| formula | case | functional | remark | result |
|---|---|---|---|---|
| a-Al2O3 slab with 7.2 surface OH per nm² | reaction O-H* + AlMe2(OiPr) → O-AlMe(OiPr)* + CH4 (AlMe2(OiPr) = isopropoxodimethylaluminium) at a full inhibitor layer of bis(dimethylamino)dimethylsilane (bound by SiMe2(NMe2)2 + H* → SiC4H12N* + C2H7N; 1.8 per nm²), A = 1.11 nm², P = 10 Pa | transition-state theory on optB88-vdW//r²SCAN+rVV10 | not checked against measurements; one patch of a glass that a learned potential made; the slab has a lower form; with estimated vibrations | log₁₀ of the net reaction rate per surface site (s⁻¹) at 150 °C, side reactions ignored 1.3; log₁₀ of the net reaction rate per surface site (s⁻¹) at 250 °C, side reactions ignored 3.5; log₁₀ of the net reaction rate per surface site (s⁻¹) at 350 °C, side reactions ignored 3.7 |
| a-TiO2 slab with 4.1 surface OH per nm² | reaction MoCl5 → MoCl4* + Cl* at a full inhibitor layer of acetylacetone (enol) (bound by Hacac + OH* → C5H7O2* + H2O; 2.0 per nm²), A = 1.46 nm², P = 10 Pa | transition-state theory on r²SCAN+rVV10 | not checked against measurements; from a constrained structure, not a true saddle; in the adsorbed product the ligand only bridges to the surface; one patch of a glass that a learned potential made; the product can fall back, so it assumes a further step that takes 1 s; the top may be a constrained point on the way into the layer; with estimated vibrations | log₁₀ of the net reaction rate per surface site (s⁻¹) at 250 °C, side reactions ignored -2.8; log₁₀ of the net reaction rate per surface site (s⁻¹) at 400 °C, side reactions ignored -5.3; log₁₀ of the net reaction rate per surface site (s⁻¹) at 550 °C, side reactions ignored -6.9 |
| amorphous Si3N4 with 4.3 NH2 and 4.3 NH per nm² | reaction [C4H10N]H* + RuO4 → [C4H10N]ORuO2(OH)* at a full inhibitor layer of butylamine (bound by BuNH2 → C4H11N*; 1.7 per nm²), less one molecule per cell,, 1.16 nm² cell, gas at 10 Pa | transition-state theory on optB88-vdW//r²SCAN+rVV10 | not checked against measurements; a higher saddle may lie on the way; a lower path may exist; an unconfirmed saddle; its edge-sharing tetrahedra may be unusually reactive; one patch of a glass that a learned potential made; the adsorbed precursor is ionized, so this holds only at about one per cell; the slab has a lower form; with estimated vibrations | log₁₀ of the net reaction rate per surface site (s⁻¹) at 150 °C, side reactions ignored -0.7; log₁₀ of the net reaction rate per surface site (s⁻¹) at 250 °C, side reactions ignored -0.4; log₁₀ of the net reaction rate per surface site (s⁻¹) at 350 °C, side reactions ignored -0.4 |
| methylated amorphous SiO2 (a model of SiOCH), with 2.8 Si-CH3 and 1.4 OH per nm² | reaction O-H* + Hf(NMe2)4 → O-Hf(NMe2)3* + HNMe2 (Hf(NMe2)4 = tetrakis(dimethylamido)hafnium) at a full inhibitor layer of acetic acid (bound by AcOH + OH* → C2H3O2* + H2O; 0.7 per nm²), 1.45 nm² cell, gas at 10 Pa | transition-state theory on ωB97M-V//r²SCAN+rVV10 | not checked against measurements; from a constrained structure, not a true saddle; one patch of a glass that a learned potential made; the slab may have a lower form; the top may be a constrained point on the way into the layer; with estimated vibrations | log₁₀ of the net reaction rate per surface site (s⁻¹) at 150 °C, side reactions ignored -3.1; log₁₀ of the net reaction rate per surface site (s⁻¹) at 250 °C, side reactions ignored -3.6; log₁₀ of the net reaction rate per surface site (s⁻¹) at 350 °C, side reactions ignored -3.8 |